Task: estimate the HSE06 result for a Si dangling bond (backed by three O) with added H near the interface of SiO2 on Si(001) (model 4) (z = 3.3 Å into amorphous SiO2, with z = 0 at interface 1) (remark: one site in one model; its depth differs with its charge; a lower structure may be missing; this method missed its lab check).
Answer: binding energy (positive if bound) relative to interstitial H 4.5 Å into the amorphous SiO2 (Fermi level at the VBM of Si) 1.54 eV and binding energy (positive if bound) relative to interstitial H 4.5 Å into the amorphous SiO2 (Fermi level at mid-gap of Si) 2.67 eV